Simulation summary

compound & space group & system & theory & remark & ⁷⁵As isotropic hyperfine coupling constant a_iso [MHz] & axial hyperfine interaction parameter b for ⁷⁵As (where A∥ = a + 2b) [MHz] \\
\hline
zinc-blende gallium(III) arsenide & F4̄3m & titanium interstitial (Tiᵢ), charge +2, spin 1, about C3v symmetry, nucleus: As with 4 Ga at 2.48 to 2.52 Å and 1 Ti at 2.87 Å, 2.87 Å from the atom with the most spin, mean of 3 alike & HSE06 hybrid DFT & the isotropic part lacks core polarization; in a test radical the isotropic part was over 25% off the all-electron value & 3.82 & 10.7 \\